[GGA-PBEsol] NiFe (space group P-6m2), (11-20) surface, 3.7 Å film: density of states within about 0.2 eV of the Fermi level = 1.290 states/eV per atom, spin polarisation near the Fermi level = -77.36 %, largest spin moment on one atom = 2.945 μB
[GGA-PBE] Cs₂PtC₂ (space group No. 164), Au_Pt, 1 of 6 replaced (remark: doubtful): net spin moment of the cell = 0.000 μB, largest spin moment on one atom = 0.000 μB
[LAK] common salt (NaCl), (110) film, ≈8 Å thick, Na → Li substitution at the outermost Na sites: calculated band gap = 5.26 eV
[MACE-MPA-0 (machine-learned potential)] In4Sb3As (space group P-43m): bulk modulus = 43 GPa